Calculated properties

Within PBE, Se3 Ta1 Te1 W1 (space group P3m1, #156) (-2.4% isotropic strain within the (0001) plane) is found to have an electronic DOS in a window of about ±0.2 eV centered on the Fermi energy of 0.486 states/eV per atom.
Al2 O6 Pb1 Sn1 (space group I4̄2m, #121) was studied in r2SCAN, where its calculated energy gap equals 0.78 eV.
Within SevenNet-l3i5 (machine-learned potential), Ge1 Si9 (space group Cm, #8) (pressurized to 1.5 GPa) is found to have an average volume per atom of 20.4 Å³/atom.
Within PET-OMat-S+D3(BJ) (machine-learned potential), CdBeSeTe (space group Pmm2) is found to have a lowest zone-centre optic mode frequency (negative when imaginary) of 61.69 cm-1.
Zr2MoWFe8 (space group P3m1) was studied in PBEsol (remark: doubtful), where its formation energy from the elements equals -0.13 eV per atom.
In the lab, Al1 O3 Y1 (Pnma) shows a static permittivity of 15.7 (at microwave frequency). Al1 O3 Y1 (space group R3̄c, #167) was studied in PBEsol, where its total (electronic + ionic) dielectric constant equals 56.5.
Within PBE, C1 Ge1 Si2 (space group P1, #1) is found to have an electronic DOS in a window of about ±0.4 eV centered on the Fermi energy of 0.070 states/eV per atom.
Within LDA, ZnPbS2 (space group P-6m2) is found to have a calculated energy gap of 0.35 eV.
Within rSCAN, Nb1 W1 (space group Pm3̄m, #221) (remark: doubtful: it includes the strain energy of another functional's geometry) is found to have an energy difference ΔE with respect to the Cmmm phase of 6.16 meV/atom.
Mg4 S1 Se1 Te2 (space group Amm2, #38) was studied in PBEsol, where its formation energy from the elements equals -1.03 eV per atom.
Within AM05, KBiTiO4 (space group P4/nmm) is found to have a calculated lowest direct bandgap of 2.471 eV.
cubic Cs₂SnBr₆ was studied in LDA, where its average volume per atom equals 32.1 Å³/atom.